{"compound": "gas-phase dissociative ionization e⁻ + CoH(cod) → Co(cod) + H⁺ + 2 e⁻", "system": "cod: 1,5-cyclooctadiene", "method": "PBE0-D3(BJ)//ωB97X-D3(BJ)", "remark": "not checked against measurements; a ground state's spin is unsure", "thermochemical threshold energy at 0 K [eV]": 16.25}
{"compound": "neutral hydrolysis in water of the Si–C linkage in SiF3–C2H5 (cluster model of a low-k film as made or after plasma exposure)", "system": "3 further explicit waters, in pure water, associative path", "method": "r²SCAN-D4/SMD//B3LYP-D4", "remark": "this method missed its lab check; in ωB97M-V/SMD it lies below a neighboring minimum, so is no barrier from that side", "Gibbs energy of the first transition state relative to the separated reactants (Si-O forms, 25 °C) [kJ/mol]": 34.1}
{"compound": "gaseous Mg(EtCp)F⁺", "system": "doublet, cation of: (ethylcyclopentadienyl)fluoromagnesium", "method": "ωB97X-D3(BJ)", "Hirshfeld charge on the Mg atom [e]": 0.69, "Hirshfeld charge on the ethylcyclopentadienyl ligand [e]": 0.73, "Hirshfeld charge on the F atom [e]": -0.42, "Hirshfeld spin population on the Mg atom": 0.04, "Hirshfeld spin population on the ethylcyclopentadienyl ligand": 0.96, "Hirshfeld spin population on the F atom": 0.00}
{"compound": "bare (100)-oriented TiN surface", "system": "one impact of a neutral 25 eV O atom, incident along the normal, aimed at a point 0.1 Å from the highest Ti atom, on a line that passes 0.10 Å from Ti 0.2 Å below the top and 0.10 Å from N 2.2 Å below the top, slab at 0 K, depths below the host's highest atom, negative above it", "method": "r²SCAN molecular dynamics", "remark": "the pseudopotentials make the closest collision's repulsion too high; one trajectory, not a mean", "depth of the projectile (at 23.7 fs) [Å]": -1.87}